Relaxed structures from a DFT study of interstitial N at the C core of the basal 90° Shockley partial in SiC (P63mc)

They can include metastable forms and reference structures, such as a clean host or a free molecule. Learned potentials proposed many of the starting structures, and made any amorphous part.

The defect in the dipole's cell (C448NSi448, charge -3), relaxed in r2SCAN:
897
Lattice="19.5304 -20.1947 -1.4829 17.7455 20.1947 1.5496 0 0 12.3107" pbc="T T T"
C 6.999 -2.963 -0.053
Si 5.306 -2.252 -0.051
C 19.1 -17.971 0.009
Si 20.893 -17.346 0.007
C 20.981 -15.45 0.017
C 15.691 -15.426 0.018
Si 17.46 -14.805 0.019
Si 22.771 -14.823 0.021
C 17.501 -12.911 0.027
C 22.814 -12.917 0.033
Si 15.735 -12.282 0.028
Si 21.042 -12.286 0.031
C 10.429 -10.415 0.026
C 15.739 -10.403 0.036
C 21.055 -10.391 0.039
C 26.399 -10.389 0.049
Si 13.964 -9.786 0.036
Si 19.275 -9.763 0.039
Si 24.621 -9.739 0.044
C 8.652 -7.942 0.008
C 13.949 -7.91 0.046
C 19.257 -7.868 0.046
C 24.62 -7.826 0.048
Si 10.422 -7.337 0.029
Si 21.028 -7.23 0.048
C 10.414 -5.485 0.043
C 31.817 -5.318 0.044
Si 6.939 -4.83 -0.019
Si 28.185 -4.552 0.044
C 33.744 -2.815 0.031
C 28.176 -2.586 0.035
Si 31.972 -2.143 0.028
Si 26.385 -12.304 0.05
C 29.975 -7.821 0.051
Si 15.706 -7.274 0.051
Si 26.404 -7.164 0.05
C 15.664 -5.399 0.067
C 20.976 -5.341 0.055
C 26.389 -5.249 0.053
Si 12.142 -4.805 0.061
Si 17.406 -4.738 0.06
Si 22.746 -4.687 0.055
C 12.097 -2.925 0.081
C 17.3 -2.846 0.071
C 22.624 -2.799 0.062
Si 10.336 -2.276 0.078
Si 15.505 -2.241 0.076
Si 20.803 -2.186 0.063
Si 26.214 -2.05 0.062
C 15.266 -0.353 0.087
C 20.566 -0.305 0.067
C 25.785 -0.223 0.097
Si 13.425 0.241 0.114
Si 18.773 0.317 0.07
Si 24.028 0.361 0.073
C 9.628 -0.506 0.539
C 8.165 -0.549 1.23
Si 18.239 -17.335 1.55
Si 7.774 -7.335 1.542
C 7.787 -5.478 1.53
C 4.422 -2.88 1.494
Si 7.871 -2.388 1.483
Si 2.699 -2.215 1.496
C 2.873 -0.318 1.484
C 29.663 -0.185 1.519
Si 4.671 0.299 1.462
Si 31.421 0.38 1.545
C 4.899 2.193 1.489
Si 6.735 2.791 1.5
C 6.8 4.697 1.524
C 12.205 9.776 1.546
Si 10.429 10.444 1.541
Si 15.775 10.403 1.547
C 15.801 12.305 1.537
C 21.104 12.285 1.542
Si 17.586 12.93 1.537
Si 22.877 12.895 1.544
Si 12.243 12.979 1.534
C 17.646 14.822 1.525
C 22.911 14.771 1.53
Si 14.101 15.486 1.524
Si 19.436 15.452 1.523
C 19.552 17.348 1.504
Si 17.808 17.994 1.507
C 23.646 -15.462 1.562
C 18.328 -15.442 1.557
Si 14.829 -14.783 1.558
Si 20.107 -14.812 1.558
C 14.857 -12.897 1.565
C 20.152 -12.913 1.568
C 25.484 -12.933 1.586
Si 13.089 -12.278 1.565
Si 18.383 -12.286 1.568
Si 23.71 -12.287 1.576
C 13.087 -10.409 1.571
C 18.392 -10.399 1.576
C 23.726 -10.383 1.581
Si 11.313 -9.804 1.566
Si 16.616 -9.773 1.577
Si 21.944 -9.751 1.579
Si 27.292 -9.736 1.589
C 11.303 -7.939 1.569
C 16.597 -7.887 1.587
C 21.933 -7.85 1.585
C 27.299 -7.812 1.589
Si 13.057 -7.298 1.581
Si 18.359 -7.248 1.587
Si 23.712 -7.202 1.587
Si 29.082 -7.157 1.589
C 13.024 -5.426 1.596
C 18.307 -5.362 1.596
C 23.671 -5.309 1.592
C 29.097 -5.228 1.584
Si 9.552 -4.877 1.584
Si 14.759 -4.761 1.598
Si 20.064 -4.714 1.595
Si 30.929 -4.651 1.581
Si 25.452 -4.632 1.593
C 9.57 -3.045 1.621
C 14.66 -2.868 1.613
C 19.944 -2.824 1.602
C 31.009 -2.759 1.571
C 25.35 -2.744 1.601
Si 12.865 -2.27 1.628
Si 18.14 -2.205 1.606
Si 34.67 -2.186 1.567
Si 23.493 -2.146 1.6
Si 29.214 -2.022 1.564
C 17.919 -0.32 1.608
C 23.19 -0.277 1.609
C 34.887 -0.293 1.556
Si 16.106 0.297 1.617
Si 21.413 0.336 1.602
Si 36.677 0.33 1.555
Si 26.646 0.513 1.649
C 10.483 2.113 1.637
C 15.923 2.192 1.595
C 21.242 2.231 1.591
C 31.592 2.274 1.559
C 26.426 2.384 1.59
Si 12.28 2.76 1.607
Si 17.691 2.83 1.59
Si 22.988 2.872 1.59
Si 33.356 2.877 1.561
Si 28.163 3.004 1.563
C 12.226 4.667 1.578
C 17.606 4.722 1.578
C 22.918 4.762 1.579
C 28.178 4.865 1.568
Si 8.61 5.3 1.567
Si 14.009 5.322 1.576
Si 19.375 5.361 1.576
Si 24.667 5.423 1.578
Si 29.945 5.442 1.569
C 8.629 7.231 1.554
C 13.987 7.233 1.563
C 19.336 7.257 1.566
C 24.642 7.3 1.572
C 29.954 7.317 1.575
Si 12.199 7.86 1.556
Si 17.555 7.874 1.562
Si 22.872 7.894 1.568
Si 28.178 7.917 1.573
C 17.55 9.767 1.552
C 22.859 9.77 1.559
Si 21.092 10.398 1.554
Si 26.4 10.386 1.566
C 12.535 -0.388 1.675
Si 10.642 0.213 1.852
Si 7.443 0.208 2.83
C 5.578 -0.355 2.948
C 7.005 -2.983 3.033
Si 5.327 -2.253 3.018
Si 2.043 0.322 3.024
Si 28.798 0.531 3.047
C 7.66 2.116 3.013
C 2.224 2.216 3.031
Si 4.035 2.835 3.028
C 19.097 -17.969 3.089
Si 20.889 -17.343 3.086
C 15.69 -15.426 3.096
C 20.978 -15.447 3.096
Si 17.459 -14.805 3.097
Si 22.768 -14.82 3.1
C 17.5 -12.91 3.105
C 22.812 -12.915 3.112
Si 15.735 -12.282 3.106
Si 21.04 -12.284 3.109
Si 26.387 -12.303 3.127
C 10.43 -10.415 3.103
C 15.738 -10.402 3.113
C 21.054 -10.39 3.116
C 26.4 -10.388 3.127
Si 13.963 -9.784 3.111
Si 19.275 -9.762 3.116
Si 24.621 -9.739 3.122
C 8.651 -7.946 3.086
C 13.946 -7.905 3.118
C 19.258 -7.868 3.123
C 24.62 -7.825 3.126
C 29.975 -7.819 3.129
Si 10.423 -7.346 3.108
Si 15.702 -7.265 3.123
Si 21.029 -7.229 3.125
Si 26.404 -7.164 3.128
C 10.415 -5.497 3.124
C 15.654 -5.383 3.134
C 20.977 -5.341 3.131
C 31.818 -5.318 3.122
C 26.39 -5.249 3.13
Si 6.939 -4.848 3.063
Si 12.144 -4.815 3.139
Si 17.401 -4.732 3.134
Si 22.747 -4.686 3.132
Si 28.185 -4.552 3.121
C 17.287 -2.841 3.142
C 22.625 -2.798 3.138
C 33.743 -2.815 3.109
C 28.176 -2.586 3.112
Si 15.489 -2.226 3.149
Si 20.805 -2.185 3.137
Si 26.214 -2.05 3.14
Si 31.971 -2.143 3.106
C 20.569 -0.303 3.139
C 32.259 -0.263 3.087
Si 18.776 0.32 3.138
Si 34.038 0.345 3.095
C 13.235 2.166 3.149
C 18.6 2.214 3.129
C 34.207 2.238 3.099
C 23.857 2.259 3.13
C 29.008 2.398 3.097
Si 9.529 2.699 3.142
Si 15.011 2.809 3.135
Si 20.355 2.85 3.127
Si 30.76 2.932 3.099
Si 25.572 2.951 3.127
C 9.516 4.636 3.116
C 14.929 4.705 3.117
C 20.272 4.739 3.117
C 25.544 4.826 3.118
C 30.813 4.814 3.107
Si 5.919 5.346 3.059
Si 11.312 5.295 3.114
Si 16.705 5.348 3.115
Si 22.032 5.379 3.116
Si 27.301 5.456 3.109
C 11.306 7.221 3.099
C 16.668 7.249 3.104
C 21.995 7.269 3.107
C 27.294 7.324 3.111
Si 9.527 7.873 3.091
Si 14.882 7.869 3.099
Si 20.22 7.881 3.104
Si 25.521 7.91 3.11
C 9.537 9.795 3.081
C 14.881 9.769 3.088
C 20.208 9.767 3.094
C 25.513 9.776 3.104
Si 13.104 10.416 3.084
Si 18.439 10.401 3.089
Si 23.742 10.39 3.097
C 13.128 12.327 3.075
C 18.459 12.297 3.078
C 23.745 12.265 3.086
Si 14.921 12.943 3.074
Si 20.236 12.918 3.078
C 14.979 14.837 3.065
C 20.289 14.805 3.066
Si 22.07 15.422 3.065
Si 16.78 15.464 3.063
C 16.898 17.36 3.051
C 12.088 -2.931 3.172
Si 10.317 -2.392 3.204
C 15.25 -0.34 3.159
C 25.786 -0.223 3.174
Si 13.41 0.27 3.192
Si 24.029 0.361 3.15
C 9.888 -0.56 3.534
C 8.297 -0.546 4.248
Si 7.897 -2.384 4.548
C 2.921 -0.316 4.546
Si 4.75 0.295 4.51
Si 18.237 -17.334 4.628
C 23.65 -15.464 4.633
C 18.327 -15.441 4.635
Si 14.829 -14.783 4.636
Si 20.105 -14.811 4.636
C 14.858 -12.898 4.643
C 20.151 -12.912 4.646
Si 13.089 -12.279 4.642
Si 18.382 -12.286 4.646
C 13.089 -10.41 4.647
Si 11.314 -9.808 4.643
C 11.306 -7.945 4.647
Si 7.773 -7.344 4.623
C 7.787 -5.489 4.613
C 4.437 -2.874 4.568
C 31.008 -2.759 4.649
Si 2.712 -2.213 4.57
Si 34.669 -2.185 4.646
Si 29.214 -2.022 4.641
C 34.883 -0.293 4.636
C 29.662 -0.185 4.597
Si 36.673 0.332 4.635
Si 31.419 0.38 4.623
C 4.927 2.19 4.554
C 31.591 2.274 4.636
Si 6.771 2.773 4.558
Si 33.355 2.877 4.639
Si 28.163 3.004 4.641
C 6.812 4.686 4.593
C 28.177 4.865 4.645
Si 8.621 5.296 4.64
Si 29.945 5.441 4.646
C 8.632 7.229 4.629
C 13.99 7.239 4.641
C 19.338 7.258 4.644
C 24.643 7.3 4.649
Si 12.202 7.866 4.636
Si 17.558 7.877 4.641
Si 22.871 7.893 4.646
C 12.206 9.779 4.624
C 17.55 9.769 4.63
C 22.858 9.768 4.637
Si 10.43 10.447 4.619
Si 15.776 10.405 4.626
Si 21.091 10.396 4.632
Si 26.399 10.383 4.643
C 15.801 12.306 4.615
C 21.102 12.283 4.62
Si 17.585 12.93 4.615
Si 22.876 12.889 4.622
Si 12.244 12.979 4.612
C 17.646 14.821 4.604
C 22.911 14.763 4.609
Si 14.101 15.486 4.602
Si 19.435 15.45 4.603
C 19.549 17.346 4.588
Si 17.806 17.994 4.589
C 17.991 19.89 4.581
C 25.485 -12.936 4.66
Si 23.711 -12.288 4.653
C 18.391 -10.397 4.653
C 23.727 -10.384 4.659
Si 16.615 -9.771 4.652
Si 21.945 -9.751 4.657
Si 27.293 -9.736 4.667
C 16.596 -7.883 4.659
C 21.934 -7.85 4.662
C 27.299 -7.811 4.667
Si 13.059 -7.302 4.657
Si 18.359 -7.247 4.662
Si 23.712 -7.202 4.665
Si 29.082 -7.157 4.667
C 13.029 -5.43 4.672
C 18.307 -5.362 4.668
C 23.672 -5.309 4.67
C 29.097 -5.228 4.662
Si 9.552 -4.909 4.671
Si 14.763 -4.759 4.675
Si 20.065 -4.714 4.67
Si 30.928 -4.651 4.659
Si 25.452 -4.632 4.671
C 9.57 -3.079 4.728
C 14.667 -2.867 4.69
C 19.946 -2.824 4.674
C 25.351 -2.744 4.678
Si 12.881 -2.263 4.712
Si 18.143 -2.205 4.675
Si 23.493 -2.146 4.677
C 17.934 -0.319 4.673
C 23.189 -0.277 4.686
Si 16.131 0.303 4.678
Si 21.413 0.337 4.678
Si 26.644 0.513 4.728
C 10.51 2.094 4.714
C 15.94 2.199 4.672
C 21.241 2.231 4.668
C 26.425 2.384 4.667
Si 12.305 2.768 4.687
Si 17.701 2.835 4.668
Si 22.987 2.872 4.667
C 12.234 4.674 4.657
C 17.613 4.726 4.656
C 22.918 4.762 4.657
Si 14.018 5.329 4.654
Si 19.379 5.363 4.654
Si 24.667 5.423 4.655
C 29.953 7.316 4.652
Si 28.179 7.916 4.65
C 12.598 -0.377 4.771
Si 10.717 0.192 4.956
Si 7.523 0.211 5.914
C 5.632 -0.353 6.016
Si 6.948 -4.838 6.142
C 7.028 -2.962 6.109
Si 5.345 -2.246 6.093
Si 2.064 0.322 6.087
Si 28.797 0.53 6.125
C 7.688 2.114 6.084
C 2.232 2.216 6.1
Si 4.045 2.831 6.094
Si 5.923 5.341 6.129
C 14.979 14.837 6.143
C 20.293 14.806 6.144
Si 22.075 15.425 6.142
Si 16.779 15.464 6.141
C 16.896 17.359 6.13
C 19.1 -17.969 6.163
Si 20.893 -17.344 6.158
C 15.69 -15.426 6.174
C 20.98 -15.448 6.171
Si 17.459 -14.805 6.175
Si 22.772 -14.823 6.174
C 17.501 -12.91 6.183
C 22.814 -12.917 6.188
Si 15.735 -12.283 6.183
Si 21.041 -12.285 6.186
Si 26.386 -12.304 6.202
C 10.43 -10.416 6.182
C 15.739 -10.404 6.189
C 21.055 -10.391 6.194
C 26.4 -10.388 6.204
Si 13.965 -9.787 6.187
Si 19.275 -9.763 6.193
Si 24.621 -9.739 6.199
C 8.652 -7.948 6.167
C 13.949 -7.911 6.193
C 19.257 -7.868 6.199
C 24.62 -7.825 6.203
C 29.975 -7.82 6.207
Si 10.427 -7.357 6.188
Si 15.705 -7.269 6.198
Si 21.029 -7.23 6.202
Si 26.404 -7.164 6.206
C 10.424 -5.511 6.204
C 15.661 -5.388 6.207
C 20.977 -5.342 6.207
C 31.817 -5.318 6.199
C 26.389 -5.249 6.208
Si 12.153 -4.826 6.216
Si 17.408 -4.735 6.209
Si 22.747 -4.687 6.209
Si 28.185 -4.552 6.199
C 12.108 -2.944 6.245
C 17.303 -2.844 6.214
C 22.626 -2.798 6.215
C 33.742 -2.815 6.187
C 28.175 -2.586 6.19
Si 15.515 -2.228 6.221
Si 20.806 -2.185 6.213
Si 26.213 -2.05 6.218
Si 31.97 -2.143 6.184
C 15.32 -0.34 6.219
C 20.571 -0.304 6.215
C 32.257 -0.263 6.165
Si 13.517 0.277 6.242
Si 18.78 0.319 6.213
Si 34.035 0.346 6.172
Si 24.026 0.361 6.228
C 13.262 2.173 6.223
C 18.6 2.214 6.21
C 34.206 2.239 6.177
C 23.856 2.259 6.208
C 29.007 2.398 6.175
Si 9.558 2.7 6.216
Si 15.027 2.818 6.213
Si 20.355 2.849 6.207
Si 30.759 2.932 6.177
Si 25.572 2.951 6.205
C 9.524 4.638 6.188
C 14.938 4.712 6.196
C 20.272 4.739 6.196
C 25.544 4.826 6.195
C 30.813 4.814 6.184
Si 11.318 5.3 6.191
Si 16.71 5.352 6.193
Si 22.032 5.379 6.195
Si 27.301 5.456 6.186
C 11.308 7.225 6.176
C 16.671 7.252 6.182
C 21.995 7.269 6.186
C 27.294 7.324 6.189
Si 9.528 7.875 6.166
Si 14.884 7.871 6.178
Si 20.221 7.882 6.183
Si 25.521 7.909 6.188
C 9.538 9.796 6.157
C 14.882 9.771 6.167
C 20.208 9.767 6.173
C 25.513 9.774 6.183
Si 13.105 10.417 6.163
Si 18.439 10.401 6.168
Si 23.741 10.387 6.176
C 13.128 12.327 6.153
C 18.46 12.297 6.156
C 23.744 12.262 6.165
Si 14.921 12.944 6.153
Si 20.238 12.918 6.156
Si 10.346 -2.402 6.293
C 25.783 -0.223 6.253
C 9.963 -0.561 6.616
C 8.363 -0.535 7.364
C 4.442 -2.869 7.638
Si 7.927 -2.367 7.635
Si 2.716 -2.211 7.641
C 2.926 -0.315 7.613
Si 4.757 0.297 7.573
C 4.927 2.191 7.621
Si 6.767 2.772 7.623
Si 18.24 -17.335 7.704
C 23.651 -15.467 7.71
C 18.328 -15.442 7.712
Si 14.829 -14.783 7.714
Si 20.107 -14.813 7.713
C 14.858 -12.897 7.721
C 20.153 -12.913 7.723
C 25.486 -12.938 7.736
Si 13.09 -12.279 7.72
Si 18.383 -12.287 7.723
Si 23.712 -12.29 7.73
C 13.09 -10.41 7.725
C 18.392 -10.399 7.73
C 23.727 -10.385 7.736
Si 11.314 -9.808 7.724
Si 16.617 -9.774 7.729
Si 21.945 -9.752 7.734
Si 27.293 -9.738 7.745
C 11.307 -7.945 7.73
C 16.597 -7.888 7.735
C 21.933 -7.851 7.74
C 27.299 -7.812 7.744
Si 7.772 -7.339 7.702
Si 13.064 -7.311 7.733
Si 18.36 -7.249 7.739
Si 23.712 -7.202 7.743
Si 29.082 -7.158 7.745
C 7.788 -5.482 7.693
C 13.042 -5.447 7.743
C 18.31 -5.364 7.745
C 23.671 -5.309 7.748
C 29.097 -5.228 7.739
Si 9.558 -4.915 7.747
Si 20.067 -4.716 7.747
Si 30.928 -4.651 7.737
Si 25.451 -4.632 7.749
C 31.008 -2.759 7.727
Si 34.67 -2.185 7.722
Si 29.213 -2.022 7.719
C 34.886 -0.293 7.71
C 29.661 -0.185 7.676
Si 36.677 0.332 7.706
Si 31.418 0.38 7.701
C 21.241 2.23 7.748
C 31.59 2.275 7.714
C 26.425 2.384 7.745
Si 22.987 2.871 7.746
Si 33.354 2.877 7.717
Si 28.163 3.004 7.719
C 6.812 4.686 7.662
C 12.242 4.68 7.733
C 17.611 4.724 7.736
C 22.918 4.761 7.736
C 28.177 4.865 7.723
Si 8.618 5.301 7.707
Si 14.02 5.331 7.732
Si 19.378 5.362 7.734
Si 24.667 5.422 7.734
Si 29.945 5.441 7.724
C 8.631 7.232 7.702
C 13.991 7.239 7.718
C 19.338 7.258 7.723
C 24.643 7.3 7.728
C 29.954 7.317 7.73
Si 12.202 7.864 7.715
Si 17.557 7.876 7.721
Si 22.871 7.892 7.724
Si 28.179 7.916 7.728
C 12.206 9.778 7.703
C 17.55 9.768 7.71
C 22.859 9.768 7.716
Si 10.43 10.446 7.697
Si 15.776 10.404 7.706
Si 21.092 10.397 7.71
Si 26.399 10.382 7.723
C 15.802 12.306 7.694
C 21.105 12.285 7.698
Si 17.586 12.93 7.693
Si 22.878 12.893 7.7
Si 12.243 12.979 7.69
C 17.648 14.821 7.682
C 22.918 14.77 7.686
Si 14.1 15.486 7.68
Si 19.438 15.452 7.679
C 19.554 17.348 7.661
Si 17.81 17.995 7.663
C 18.003 19.891 7.65
Si 14.775 -4.771 7.75
C 9.584 -3.096 7.792
C 14.701 -2.881 7.76
C 19.951 -2.826 7.752
C 25.349 -2.744 7.756
Si 12.927 -2.282 7.778
Si 18.151 -2.208 7.753
Si 23.491 -2.146 7.755
C 12.756 -0.388 7.77
C 17.948 -0.323 7.755
C 23.187 -0.278 7.765
Si 16.152 0.298 7.761
Si 21.41 0.335 7.757
Si 26.643 0.512 7.804
C 10.539 2.105 7.778
C 15.936 2.194 7.759
Si 12.317 2.778 7.76
Si 17.699 2.833 7.751
Si 10.953 0.207 7.943
Si 7.493 0.23 9.046
C 5.6 -0.348 9.088
C 19.101 -17.971 9.24
Si 20.894 -17.347 9.236
C 20.982 -15.451 9.249
C 8.653 -7.944 9.244
Si 6.954 -4.813 9.222
C 7.033 -2.927 9.188
Si 5.339 -2.237 9.166
C 32.259 -0.263 9.242
Si 2.058 0.322 9.155
Si 34.038 0.346 9.249
Si 28.796 0.53 9.204
C 7.66 2.13 9.152
C 2.232 2.215 9.174
Si 4.045 2.828 9.167
C 9.51 4.645 9.249
Si 5.925 5.338 9.204
Si 9.527 7.869 9.243
C 9.537 9.793 9.235
C 14.88 9.766 9.247
Si 13.104 10.416 9.241
Si 18.44 10.402 9.246
C 13.128 12.326 9.231
C 18.461 12.298 9.234
C 23.745 12.265 9.243
Si 14.921 12.943 9.231
Si 20.239 12.92 9.234
C 14.979 14.837 9.22
C 20.296 14.809 9.22
Si 22.078 15.431 9.218
Si 16.779 15.464 9.218
C 16.897 17.36 9.204
C 15.691 -15.426 9.252
Si 17.46 -14.806 9.252
Si 22.773 -14.825 9.252
C 17.501 -12.911 9.261
C 22.815 -12.918 9.265
Si 15.736 -12.283 9.261
Si 21.042 -12.286 9.264
Si 26.386 -12.307 9.28
C 10.43 -10.416 9.26
C 15.74 -10.403 9.267
C 21.055 -10.391 9.271
C 26.4 -10.39 9.281
Si 13.965 -9.787 9.268
Si 19.275 -9.763 9.271
Si 24.621 -9.74 9.277
C 13.949 -7.91 9.276
C 19.256 -7.869 9.278
C 24.62 -7.826 9.281
C 29.975 -7.821 9.285
Si 10.426 -7.348 9.271
Si 15.707 -7.277 9.275
Si 21.028 -7.23 9.28
Si 26.404 -7.165 9.283
C 10.426 -5.499 9.29
C 15.668 -5.403 9.283
C 20.976 -5.342 9.287
C 31.817 -5.318 9.277
C 26.389 -5.25 9.286
Si 12.173 -4.846 9.287
Si 17.412 -4.741 9.287
Si 22.746 -4.687 9.288
Si 28.185 -4.552 9.277
C 12.16 -2.994 9.306
C 17.315 -2.851 9.293
C 22.625 -2.799 9.294
C 33.743 -2.815 9.264
C 28.175 -2.586 9.268
Si 10.411 -2.41 9.319
Si 15.529 -2.247 9.303
Si 20.804 -2.187 9.294
Si 26.213 -2.05 9.295
Si 31.971 -2.143 9.261
C 15.342 -0.356 9.308
C 20.568 -0.306 9.299
C 25.783 -0.223 9.33
Si 13.55 0.249 9.306
Si 18.776 0.316 9.301
Si 24.026 0.36 9.306
C 13.231 2.139 9.309
C 18.599 2.211 9.291
C 34.207 2.239 9.254
C 23.856 2.258 9.286
C 29.008 2.398 9.253
Si 9.513 2.708 9.266
Si 15.006 2.804 9.3
Si 20.354 2.848 9.286
Si 30.76 2.932 9.255
Si 25.572 2.951 9.283
C 14.925 4.699 9.275
C 20.271 4.737 9.275
C 25.544 4.826 9.273
C 30.813 4.814 9.262
Si 11.307 5.287 9.266
Si 16.702 5.345 9.273
Si 22.032 5.379 9.273
Si 27.301 5.456 9.264
C 11.306 7.217 9.254
C 16.666 7.246 9.26
C 21.995 7.269 9.264
C 27.294 7.324 9.267
Si 14.879 7.864 9.259
Si 20.221 7.882 9.261
Si 25.521 7.909 9.266
C 20.209 9.768 9.251
C 25.513 9.775 9.262
Si 23.742 10.389 9.254
C 10.546 -0.596 9.498
C 4.433 -2.868 10.713
Si 7.884 -2.293 10.736
Si 2.707 -2.212 10.717
C 8.019 -0.41 10.664
C 2.899 -0.317 10.686
Si 4.715 0.293 10.653
C 4.916 2.186 10.703
Si 6.755 2.774 10.712
C 6.807 4.685 10.744
C 19.554 17.348 10.733
Si 17.81 17.995 10.738
C 18.001 19.891 10.722
Si 18.241 -17.336 10.782
C 23.65 -15.467 10.79
C 18.329 -15.443 10.79
Si 14.829 -14.783 10.792
Si 20.108 -14.814 10.79
C 14.858 -12.897 10.799
C 20.153 -12.914 10.801
C 25.486 -12.937 10.816
Si 13.089 -12.279 10.798
Si 18.384 -12.287 10.801
Si 23.711 -12.289 10.808
C 13.089 -10.41 10.804
C 18.392 -10.399 10.809
C 23.727 -10.385 10.814
Si 11.314 -9.807 10.802
Si 16.616 -9.773 10.809
Si 21.944 -9.752 10.812
Si 27.292 -9.738 10.822
C 11.307 -7.944 10.808
C 16.596 -7.886 10.818
C 21.933 -7.851 10.818
C 27.299 -7.813 10.822
Si 7.777 -7.329 10.776
Si 13.062 -7.306 10.82
Si 18.359 -7.249 10.819
Si 23.712 -7.202 10.82
Si 29.082 -7.158 10.822
C 7.793 -5.469 10.766
C 13.041 -5.439 10.837
C 18.308 -5.365 10.828
C 23.671 -5.309 10.825
C 29.097 -5.229 10.817
Si 9.551 -4.857 10.821
Si 14.79 -4.795 10.832
Si 20.065 -4.716 10.828
Si 30.928 -4.651 10.814
Si 25.451 -4.632 10.827
C 9.565 -3.007 10.845
C 14.738 -2.932 10.844
C 19.947 -2.826 10.835
C 31.009 -2.759 10.804
C 25.349 -2.744 10.834
Si 18.145 -2.21 10.839
Si 34.671 -2.185 10.799
Si 23.491 -2.146 10.834
Si 29.214 -2.022 10.797
N 11.353 -0.605 10.785
C 12.807 -0.51 10.836
C 17.932 -0.325 10.846
C 23.187 -0.278 10.844
C 34.887 -0.293 10.787
C 29.663 -0.185 10.753
Si 21.41 0.335 10.837
Si 36.679 0.331 10.783
Si 31.42 0.38 10.778
C 15.93 2.189 10.837
C 21.241 2.23 10.826
C 31.591 2.275 10.792
C 26.426 2.384 10.823
Si 12.214 2.674 10.837
Si 17.694 2.829 10.828
Si 22.987 2.871 10.824
Si 33.356 2.877 10.794
Si 28.163 3.004 10.796
C 12.197 4.621 10.81
C 17.608 4.72 10.813
C 22.918 4.761 10.813
C 28.178 4.865 10.801
Si 8.615 5.293 10.787
Si 13.991 5.299 10.809
Si 19.376 5.361 10.811
Si 24.667 5.422 10.811
Si 29.945 5.442 10.802
C 8.631 7.226 10.782
C 13.979 7.22 10.796
C 19.336 7.256 10.8
C 24.642 7.3 10.805
C 29.954 7.317 10.808
Si 12.197 7.859 10.791
Si 17.555 7.874 10.797
Si 22.872 7.893 10.802
Si 28.179 7.916 10.807
C 12.205 9.775 10.78
C 17.55 9.767 10.786
C 22.859 9.77 10.794
Si 10.429 10.444 10.774
Si 15.776 10.403 10.782
Si 21.094 10.4 10.788
Si 26.4 10.384 10.8
C 15.802 12.305 10.771
C 21.107 12.289 10.776
Si 17.586 12.93 10.77
Si 22.882 12.901 10.777
Si 12.243 12.978 10.768
C 17.647 14.822 10.758
C 22.923 14.782 10.763
Si 14.101 15.486 10.757
Si 19.438 15.453 10.755
Si 12.977 -2.36 10.852
Si 16.127 0.294 10.857
Si 26.645 0.512 10.881
C 10.325 2.077 10.852
Si 9.82 0.188 11.046
C 5.449 -0.353 12.226
Si 7.228 0.233 12.17
Si 2.052 0.319 12.242
C 32.26 -0.263 12.32
Si 34.039 0.345 12.326
Si 28.798 0.531 12.281
C 7.596 2.128 12.28
C 2.229 2.212 12.256
C 34.208 2.238 12.332
C 29.008 2.399 12.33
Si 4.04 2.828 12.253
Si 30.76 2.932 12.332
C 30.814 4.814 12.34
Si 5.922 5.341 12.286
Si 11.3 5.28 12.345
Si 16.697 5.341 12.347
Si 27.301 5.457 12.342
C 11.303 7.212 12.33
C 16.664 7.243 12.336
C 21.994 7.269 12.341
C 27.294 7.325 12.344
Si 9.526 7.868 12.322
Si 14.877 7.861 12.331
Si 20.22 7.882 12.337
Si 25.521 7.91 12.343
C 9.537 9.792 12.313
C 14.88 9.764 12.321
C 20.209 9.768 12.327
C 25.513 9.776 12.339
Si 13.103 10.415 12.317
Si 18.44 10.401 12.323
Si 23.743 10.393 12.331
C 13.128 12.326 12.308
C 18.461 12.298 12.311
C 23.748 12.27 12.319
Si 14.921 12.943 12.307
Si 20.238 12.921 12.311
C 14.979 14.837 12.298
C 20.293 14.809 12.297
Si 22.075 15.431 12.294
Si 16.78 15.464 12.295
C 16.898 17.36 12.281
C 13.202 2.134 12.378
C 18.599 2.211 12.367
C 23.858 2.259 12.364
Si 9.47 2.709 12.38
Si 14.989 2.795 12.364
Si 20.354 2.848 12.363
Si 25.572 2.951 12.361
C 9.496 4.641 12.353
C 14.917 4.692 12.35
C 20.271 4.737 12.351
C 25.544 4.826 12.351
Si 22.031 5.379 12.35
C 17.997 19.89 13.804
